Task: estimate the LAK on r2SCAN geometries result for a Zn atom (neighbours O at 1.89, 2.01 and 2.10 Å; H at 1.66 Å; nearest metal Ga at 3.02 Å; 1.66 Å from the defect) at an O vacancy holding one H (charge -1; as H on metal; the missing O was bonded to 1 Ga and 2 Zn; nearest metals Ga at 1.8 Å, Zn at 2.1 Å, In at 2.5 Å, Zn at 3.0 Å and Zn at 3.4 Å) in amorphous InGaZnO4 (remark: such values missed their lab check; a learned potential made the glass; metals trap two of the electrons, and in HSE06 such forms are almost never as stable as charge +1; includes a lasting rearrangement of the glass).
Answer: electric quadrupole interaction constant C_Q(⁶⁷Zn) -22.3 MHz and asymmetry parameter of the nuclear quadrupole interaction 0.69

Q: What does B2GP-PLYP-D3(BJ)//ωB97X-D3(BJ) give for the dissociative attachment of a free electron to CF3CN (gas phase, products CF3C⁻ and N) (parent molecule: trifluoroacetonitrile) (remark: not checked against measurements)?
A: The thermochemical reaction threshold ΔE(0 K) is 6.70 eV.

Q: What does ωB97M-V//ωB97X-D3(BJ) give for gaseous Ir(Me-amd)2⁻ (anion of: bis(N,N'-dimethylacetamidinato)iridium) (remark: more diffuse functions might bind the anion more)?
A: The multiplicity of the most stable spin state is 1.

Task: estimate the HSE06 result for Nb-site Sb in B-Nb2O5 (atoms exchanged with reservoirs of the pure elements) (remark: a hybrid suits this metal reservoir poorly; not checked against measurements).
Answer: formation energy ΔE_f with the Fermi level at the center of the bandgap 5.12 eV, ground-state defect charge for E_F − E_V = E_g/2 0.00 e and defect formation energy ΔH_D,q (q = 0, E_F = E_V) 5.12 eV

Q: What does r2SCAN give for polar orthorhombic (space group No. 29) HfO2 with Si on 6.25% of cation sites and uncompensated V_O on 1.56% of the O sublattice (no applied stress, Hf30Si2O63 quasirandom supercell (one configuration), homogeneous reversal via polar-spacer layer interchange) (remark: not checked against measurements; another path to the same state is lower)?
A: The ferroelectric switching barrier is 41.0 meV per formula unit.

Q: What does r2SCAN+rVV10 give for 6-atom Ir nucleus on a W(110) substrate (minimum-energy piled-up or vertical arrangement)?
A: The shortest Ir-Ir bond length in the cluster is 2.52 angstrom, the nearest-neighbor distance to a surface W atom is 2.43 angstrom, the total Bader charge of the cluster is -3.50 e, the μ_spin(cluster), Hirshfeld is 0.6 Bohr magnetons and the binding energy of the cluster to the surface, relative to the free cluster in the same frozen geometry (positive if bound) is 25.75 eV.

Q: What does r2SCAN give for Al-site Ti in CuAu-ordered Ga0.5Al0.5As (ordered alloy) (remark: the spin is unsure)?
A: The number of unpaired electrons (q = +1) is 0.0, the number of unpaired electrons (q = 0) is 1, the number of unpaired electrons (q = -1) is 2, the Ti site-projected magnetic moment inside the PAW augmentation sphere, defect charge 0 is 0.85 Bohr magnetons and the Ti site-projected magnetic moment inside the PAW augmentation sphere, defect charge -1 is 1.41 Bohr magnetons.

Task: estimate the PBEsol result for a 6-atom Fe cluster on bare TiN(111), ending in Ti (lowest heaped or upright form) (remark: the slab's magnetism may be an artefact).
Answer: shortest Fe-Fe bond length in the cluster 2.23 angstrom, nearest-neighbor distance to a surface Ti atom 2.44 angstrom, total Bader charge of the cluster -2.65 e, μ_spin(cluster), Hirshfeld 15.0 Bohr magnetons and binding energy of the cluster to the surface, relative to the free cluster in the same frozen geometry (positive if bound) 14.12 eV

Q: What does r2SCAN ΔSCF on r2SCAN+rVV10 geometries give for a surface Co atom (bonded to 9 Co, and to C and O of the adsorbate; 0.1 Å above the adsorbate-free surface's top heavy atom) beside intact adsorbed MeCHO on clean Co(0001) surface (adsorbate coverage of 1.19 per nm²) (remark: about the mean of a spin-split line)?
A: The binding energy offset of the cobalt 2p3/2 photoemission peak from the substrate's own peak is 0.00 eV, the Co 2p3/2 CLS in the initial-state approximation, relative to the substrate peak is -0.15 eV and the final-state relaxation term in BE(Co 2p3/2) − BE(substrate Co 2p3/2) is 0.15 eV.

Q: What does HISS + one-dimensional multiphonon theory with HSE06 coupling give for interstitial Co in monoclinic HfO2 [P21/c] (net spin 1 μB at charge +2 and 2 μB at charge +1) (remark: a lower electronic state was found; other routes probably dominate; such values missed their lab check badly, and real capture can be far faster)?
A: The direct nonradiative multiphonon electron capture cross section at T = 300 K, initial charge state +2 is 3.2e-22 cm².

Task: estimate the rev-vdW-DF2 result for *RuF2 → *RuF + *F on RuAl(100) (Al-terminated) (remark: the barrier may be too low, as DFT didn't follow the whole path; an earlier saddle may be higher).
Answer: length of the breaking Ru-F bond in the transition state 3.27 angstrom, magnitude of the imaginary frequency at the transition state in the rigid-slab approximation 95 cm-1, net Bader charge of the adsorbate at the transition state -3.15 e and ZPVE correction to the forward barrier height -0.03 eV

Task: estimate the DD-PBE0 result for amorphous In2O3 containing one interstitial O2 molecule (Fermi level at the bottom of the conduction band, with O2 gas as the reference state) (remark: a learned potential made the glass; not checked against measurements, and a related check on crystals missed; without dispersion).
Answer: standard deviation of the formation energy across sites adjacent to voids in charge state 0 0.21 eV, standard deviation of the formation energy across sites adjacent to voids in charge state -1 0.43 eV and standard deviation of the formation energy across sites adjacent to voids in charge state -2 0.45 eV

Q: What does rev-vdW-DF2 give for CH3CO* dissociation to CH3C* + O* at the (0001) surface of ruthenium (remark: not checked against measurements)?
A: The reaction energy relative to isolated adsorbed species, without coadsorbate interactions is -1.22 eV.

Task: estimate the harmonic transition-state theory on RPBE//rev-vdW-DF2 result for *SiIOCH3 → *CH3O + *SiI on the Si-terminated (10-12) facet of NbSi2 (remark: a pose with a barely broken bond is lower; the barrier may be too low, as DFT didn't follow the whole path).
Answer: base-10 logarithm of the per-site reverse rate constant in s⁻¹ at 300 °C and unit coverages 5.1

Task: estimate the optB88-vdW//rev-vdW-DF2 result for CH3C(N)NCO* → CH3CN* + NCO* on Cu(111) (remark: the same calculation in rev-vdW-DF2 missed its lab check).
Answer: E_TS − E_IS, with the adsorbed reactant as initial state 0.53 eV

Task: estimate the HISS result for fluorine incorporated in place of oxygen in an amorphous In-Zn-O network (In-to-Zn ratio of 5 to 1) (for E_F at the conduction band minimum and ½F2 and ½O2 reservoirs, at the oxygen site formerly bound to zinc at 1.86 and 1.98 Å and indium at 2.04 Å) (remark: a learned potential made the glass; not checked against measurements; one site in one model).
Answer: formation energy of the defect in the +1 charge state -1.43 eV